interstitial O near the Si₄O₅N₂/Si(001) interface, 5.0 Å into the amorphous Si4O5N2 from interface 2, bonded to 1 N + 1 Si at charge 0, bonded to 2 Si at charge -2 by HSE06 (remark: one site in one model; a metastable level; not converged with the cell's size; its depth differs with its charge; this method missed its lab check) -> (-1/-2) charge transition level above the VBM of amorphous Si₄O₅N₂ 2.77 eV, energy from the -1/-2 transition level up to the amorphous Si₄O₅N₂ CBM 3.23 eV